rev-vdW-DF2 gives the reaction Co(CH2CHCH2)(CO)3(g) + 3 O2(g) → Co(s) + 3 CO2(g) + 3 CO(g) + 5/2 H2(g) (remark: this method missed its lab check, putting depositions too far uphill) an electronic energy of reaction of -9.40 eV, a reaction free energy ΔG(T = 200 °C, p_i = 1 bar for each gas) of -12.58 eV, a reaction free energy ΔG(T = 300 °C, p_i = 1 bar for each gas) of -13.14 eV and a reaction free energy ΔG(T = 400 °C, p_i = 1 bar for each gas) of -13.70 eV. optB88-vdW//rev-vdW-DF2 predicts that Ni(s) formation from Ni(CH2CHCH2)2(g) and 12 H2O2(g) with 6 CO2(g), 5 H2(g) and 12 H2O(g) as by-products (remark: this method missed its lab check, putting depositions too far uphill) has an electronic energy of reaction of -36.78 eV, a reaction free energy ΔG(T = 200 °C, p_i = 1 bar for each gas) of -43.75 eV, a reaction free energy ΔG(T = 300 °C, p_i = 1 bar for each gas) of -44.98 eV and a reaction free energy ΔG(T = 400 °C, p_i = 1 bar for each gas) of -46.19 eV.